First-principles data

With DFT (r2SCAN), we obtain for Al2CoY in Cmcm a net moment of 0.00 μB/atom.